DFT results

Formula	Method	Remark	Complex binding energy for neutral defects (> 0 is attractive) [eV]
substitutional F on the Se sublattice next to an adjacent V_Se in the same Se sublayer of unsupported monolayer 2H-WSe2	r2SCAN+rVV10	the same atoms are lower as another defect; not checked against measurements	0.20